We ran LDA on a Si atom occupying a Ga lattice site (SiGa) (site 2 of 3) in La$_{2}$CuGa$_{4}$Al$_{3}$ (C222) (sublattice concentration 1/12) and found that its average DOS within approximately ±0.4 eV of the Fermi level is 0.317 states/eV per atom. When a Fe atom occupying a W lattice site (FeW) in Ta$_{2}$NbWS$_{8}$ (P-6m2) (sublattice concentration 1/4) is calculated with r2SCAN+rVV10, the average DOS within approximately ±0.4 eV of the Fermi level is 0.383 states/eV per atom, the spin polarization ratio near the Fermi energy is -42.81 %, the total spin magnetic moment of the cell is 6.784 μB and the max. atomic spin moment m$_{s}$ is 2.715 μB. When a neutral Co vacancy (VCo) in Zr$_{4}$CoGa (P4/mcc) (24 atoms per supercell) is calculated with HSE06, the average DOS within approximately ±0.4 eV of the Fermi level is 0.955 states/eV per atom. We ran TM on Cl substituting for C in Nb2CN (P-6m2) (1 in 8) and found that its average DOS within approximately ±0.4 eV of the Fermi level is 0.364 states/eV per atom. We ran vdW-DF2 on neutral Sn on the Zn site (SnZn) in Ca$_{2}$ZnSn (P4/mmm) (32 atoms per supercell) and found that its average DOS within approximately ±0.4 eV of the Fermi level is 0.461 states/eV per atom. We ran HSE06 on a Ga atom occupying an Al lattice site (GaAl) in CrPt$_{2}$Al (P4/mmm) (25% Ga doping) and found that its average DOS within approximately ±0.4 eV of the Fermi level is 0.344 states/eV per atom, its spin polarization ratio near the Fermi energy is 34.56 %, its total spin magnetic moment of the cell is 16.94 μB and its max. atomic spin moment m$_{s}$ is 3.747 μB. When a Sc atom occupying a vanadium lattice site (Sc$_{V}$) in TaWV$_{2}$Se$_{8}$ (Imm2) (sublattice concentration 1/4) is calculated with r2SCAN+D3(BJ)-ATM, the average DOS within approximately ±0.4 eV of the Fermi level is 0.478 states/eV per atom, the spin polarization ratio near the Fermi energy is 29.24 %, the total spin magnetic moment of the cell is 2.471 μB and the max. atomic spin moment m$_{s}$ is 0.975 μB. When a Si atom occupying a Nb lattice site (SiNb) in δ′-niobium mononitride (sublattice concentration 1/18) is calculated with PBEsol, the average DOS within approximately ±0.4 eV of the Fermi level is 0.263 states/eV per atom. When Nb$_{2}$WCo$_{9}$ (P4/mmm) is calculated with r2SCAN+SOC, the average DOS within approximately ±0.4 eV of the Fermi level is 0.790 states/eV per atom. When Ti$_{2}$CoNiSi$_{2}$ (Pmc2$_{1}$) is calculated with r2SCAN+rVV10 (remark: doubtful: the average over energy may be far from the value at the Fermi level itself, and can even change the other way), the average DOS within approximately ±0.4 eV of the Fermi level is 0.672 states/eV per atom. We ran r2SCAN on a neutral Nb vacancy (site 1 of 2) in TiNb4WC4 (P-1) (30-atom cell) and found that its average DOS within approximately ±0.4 eV of the Fermi level is 0.393 states/eV per atom. When MgRh$_{2}$PtB (P4/mmm) is calculated with r2SCAN+D3(BJ), the average DOS within approximately ±0.4 eV of the Fermi level is 0.586 states/eV per atom. We ran r2SCAN on VFe$_{3}$ (Fmmm) (remark: doubtful) and found that its average DOS within approximately ±0.4 eV of the Fermi level is 0.533 states/eV per atom, its spin polarization ratio near the Fermi energy is -42.04 % and its max. atomic spin moment m$_{s}$ is 2.535 μB. We ran MS0 on BaYP2O8 (P-3m1) and found that its average DOS within approximately ±0.4 eV of the Fermi level is 0.773 states/eV per atom. When an Au atom occupying an Ir lattice site (AuIr) (site 3 of 5) in Ir$_{5}$Co$_{9}$ (P3m1) (20% Au doping) is calculated with r2SCAN, the average DOS within approximately ±0.4 eV of the Fermi level is 0.840 states/eV per atom, the spin polarization ratio near the Fermi energy is -44.96 %, the total spin magnetic moment of the cell is 19.67 μB and the max. atomic spin moment m$_{s}$ is 2.108 μB. When RuPt (R-3m) is calculated with PBEsol, the average DOS within approximately ±0.4 eV of the Fermi level is 1.288 states/eV per atom. We ran PBEsol on a Fe atom occupying a Ta lattice site (FeTa) in Hf$_{2}$TaS$_{4}$Se$_{2}$ (P3m1) (sublattice concentration 1/4) and found that its average DOS within approximately ±0.4 eV of the Fermi level is 0.234 states/eV per atom. We ran HSE06 on Mg substituting for Al in B2 IrAl (Pm-3m) (1 in 16) and found that its average DOS within approximately ±0.4 eV of the Fermi level is 0.111 states/eV per atom. We ran optB88-vdW on a Te atom occupying a P lattice site (TeP) in AsP (R-3m) (sublattice concentration 1/26) and found that its average DOS within approximately ±0.4 eV of the Fermi level is 0.215 states/eV per atom. When W substituting for Ta (site 2 of 2) in HfTaNbC3 (P4mm) (1 in 8) is calculated with HISS, the average DOS within approximately ±0.4 eV of the Fermi level is 0.224 states/eV per atom. We ran PBEsol on an Al atom occupying a Ge lattice site (AlGe) in Ni$_{5}$CuGe$_{2}$ (Pbam) (sublattice concentration 1/8) and found that its average DOS within approximately ±0.4 eV of the Fermi level is 0.465 states/eV per atom. We ran optB86b-vdW on BaSrAg$_{8}$Zn$_{2}$ (P-6m2) and found that its average DOS within approximately ±0.4 eV of the Fermi level is 0.400 states/eV per atom. We ran r2SCAN on Sn$_{4}$Si$_{3}$Ge$_{5}$ (Cm) and found that its average DOS within approximately ±0.4 eV of the Fermi level is 0.079 states/eV per atom. When Ta$_{4}$NbAu (Amm2) is calculated with r2SCAN, the average DOS within approximately ±0.4 eV of the Fermi level is 0.843 states/eV per atom and the formation energy referenced to the Cmmm phases of Nb$_{5}$Au and Ta$_{5}$Au is -6.745 meV atom⁻¹.